Crystal & Space group & Theory & Result \\
\hline
Zr3TiCo3 & C2/m & DFT-r2SCAN & Zr 4d PDOS per atom integrated over occupied states 3.1; DOS-weighted average of E − EF over occupied Zr 4d states -2.09 eV; Ti 3d PDOS per atom integrated over occupied states 2.9; DOS-weighted average of E − EF over occupied Ti 3d states -1.94 eV; Co 3d PDOS per atom integrated over occupied states 7.9; DOS-weighted average of E − EF over occupied Co 3d states -2.04 eV \\
Rb3AcO3 & Imma & r²SCAN+rVV10 & O 2p PDOS per atom integrated over occupied states 5.0; occupied O 2p band center relative to the valence band maximum -1.11 eV \\
MgCuGa & Pnma & DFT-r2SCAN & Cu 3d PDOS per atom integrated over occupied states 9.8; DOS-weighted average of E − EF over occupied Cu 3d states -3.61 eV; Ga 4s PDOS per atom integrated over occupied states 1.4; DOS-weighted average of E − EF over occupied Ga 4s states -6.60 eV; Ga 4p PDOS per atom integrated over occupied states 3.0; DOS-weighted average of E − EF over occupied Ga 4p states -3.22 eV \\
RuIrGaAl & F-43m & DFT-r2SCAN & Ru 4d PDOS per atom integrated over occupied states 7.6; DOS-weighted average of E − EF over occupied Ru 4d states -2.13 eV; Ir 5d PDOS per atom integrated over occupied states 8.1; DOS-weighted average of E − EF over occupied Ir 5d states -3.00 eV; Ga 4s PDOS per atom integrated over occupied states 0.9; DOS-weighted average of E − EF over occupied Ga 4s states -7.96 eV \\
RaTeF & C2/m & r²SCAN+rVV10 & Te 5s PDOS per atom integrated over occupied states 1.9; occupied Te 5s band center relative to the valence band maximum -10.26 eV; Te 5p PDOS per atom integrated over occupied states 4.8; occupied Te 5p band center relative to the valence band maximum -1.61 eV; F 2p PDOS per atom integrated over occupied states 5.8; occupied F 2p band center relative to the valence band maximum -4.66 eV \\
La6RhZn & I4/mmm & DFT-r2SCAN & Zn 3d PDOS per atom integrated over occupied states 9.9; DOS-weighted average of E − EF over occupied Zn 3d states -7.39 eV \\
Sr3Bi9Ta7SiO36 & P1 & DFT-r2SCAN & Si 3p PDOS per atom integrated over occupied states 0.9; occupied Si 3p band center relative to the valence band maximum -4.94 eV; O 2p PDOS per atom integrated over occupied states 5.0; occupied O 2p band center relative to the valence band maximum -2.56 eV \\
GdMo2Al4 & I4/mmm & DFT-r2SCAN & Gd 5d PDOS per atom integrated over occupied states 2.4; DOS-weighted average of E − EF over occupied Gd 5d states -2.50 eV; Gd 4f PDOS per atom integrated over occupied states 7.0; DOS-weighted average of E − EF over occupied Gd 4f states -4.99 eV; Mo 4d PDOS per atom integrated over occupied states 5.4; DOS-weighted average of E − EF over occupied Mo 4d states -2.19 eV \\
LaGaBi2 & P4/mmm & r²SCAN+rVV10 & Bi 6s PDOS per atom integrated over occupied states 1.7; DOS-weighted average of E − EF over occupied Bi 6s states -11.02 eV; Bi 6p PDOS per atom integrated over occupied states 3.1; DOS-weighted average of E − EF over occupied Bi 6p states -2.76 eV \\
MnGa2MoO6 & C2/c & r²SCAN+U & Mo 4d PDOS per atom integrated over occupied states 3.7; occupied Mo 4d band center relative to the valence band maximum -3.83 eV; O 2p PDOS per atom integrated over occupied states 5.0; occupied O 2p band center relative to the valence band maximum -4.04 eV \\
A15 V3Ga & - & DFT-r2SCAN & V 3d PDOS per atom integrated over occupied states 3.9; DOS-weighted average of E − EF over occupied V 3d states -1.51 eV; Ga 4s PDOS per atom integrated over occupied states 1.2; DOS-weighted average of E − EF over occupied Ga 4s states -7.27 eV; Ga 4p PDOS per atom integrated over occupied states 2.8; DOS-weighted average of E − EF over occupied Ga 4p states -2.85 eV \\
Ba2InO3Br & P4/nmm & DFT-r2SCAN & O 2p PDOS per atom integrated over occupied states 5.2; occupied O 2p band center relative to the valence band maximum -1.35 eV; Br 4p PDOS per atom integrated over occupied states 5.7; occupied Br 4p band center relative to the valence band maximum -2.03 eV \\